Crystal, Space group, Theory, Result
Ga2Pt5Ba, Immm, r²SCAN, interband ε2 (3 eV) 13; interband ε2 (5 eV) 5.3
gallium orthoarsenate, C2221, r²SCAN, r2SCAN gap without the coupling 4.16 eV
CoRb2Br4, Pnma, r²SCAN+U+rVV10, mean electron mass 37.00 m_e
Cu8Rh, I4/mmm, r²SCAN, field gradient Vzz (Rh) 0.92 ×10²¹ V/m²; field gradient's asymmetry (Rh) 0.00
CoGeS, P21, r²SCAN, energy of formation -0.36 eV/atom
Sr4V2O4(Se2O5)(SeO3)4, Fdd2, r²SCAN, mean Bader basin volume (Sr) 17.1 Å³; mean Bader basin volume (V) 7.2 Å³; mean Bader basin volume (Se) 15.9 Å³; mean Bader basin volume (O) 15.2 Å³
Pu2PdTlS4, Cmcm, r²SCAN, "electrons per atom (filled shells, Tl 6s) 1.9; band centre from the Fermi level (filled shells, Tl 6s) -4.70 eV; electrons per atom (filled shells, Tl 6p) 0.8; electrons per atom (filled shells, Pd 4d) 9.1; band centre from the Fermi level (filled shells, Pd 4d) -2.61 eV; electrons per atom (filled shells, Pu 6d) 2.1"
GaSc2, P63/mmc, r²SCAN, absorption of a small sphere in water (400 to 700 nm) 17 μm²/μm³; absorption of a small sphere in water (700 to 1350 nm) 5.0 μm²/μm³